Calculated properties

intermetallic Ta₂Pd₃ (I4/mmm)
functional: r2SCAN
density of states within about 0.4 eV of the Fermi energy: 0.654 states/eV per atom

CsTe₂O₆ (Fd3̄m), Vac_Cs⁰ center, relative to the pure elements, supercell of 36 atoms
functional: PBEsol
formation energy: 3.85 eV

VNi3 (P63/mmc)
functional: mBEEF
density of states within about 0.4 eV of the Fermi energy: 0.826 states/eV per atom

silver tin antimonide (AgSn₂Sb) (R3̄m)
functional: PET-OMat-S (machine-learned potential)
average volume per atom: 27.0 Å³ per atom

lithium barium phosphide (LiBaP) (P6₃/mmc)
functional: MACE-MPA-0 (machine-learned potential)
formation energy from the elements: -0.92 eV per atom

BiSb₃P₄S₄ (P1)
functional: N12-SX
calculated electronic band gap: 1.66 eV

Rb3RhClF5 (Cm)
functional: r2SCAN
formation energy from the elements: -2.43 eV per atom

intermetallic WCo₂Ni (I4/mmm), (100)-oriented surface, 9.0 Å thick film
functional: TM
density of states within about 0.2 eV of the Fermi energy: 1.382 states/eV per atom

intermetallic CuInAl (Ima2), Zn_Al center, 25% Zn-doped
functional: PBEsol
density of states within about 0.4 eV of the Fermi energy: 0.356 states/eV per atom

ScAlN2 (P4/nmm), (101) surface, 11.5 Å film
functional: r2SCAN
calculated electronic band gap: 0.33 eV

intermetallic WRu₂ (I4₁/amd), (001)-oriented surface, 11.7 Å thick film
functional: MVS
density of states within about 0.2 eV of the Fermi energy: 0.838 states/eV per atom

CoCrO4 (C2/c), Nb substituting for Cr, 1 in 6
functional: r2SCAN
lattice parameter a: 5.548 angstrom
length of lattice vector b: 8.227 angstrom
c-axis lattice parameter: 6.210 angstrom
⟨d_NN⟩ (dopant site, 4-fold coordination): 1.846 angstrom
relative change in volume per atom: 1.821 %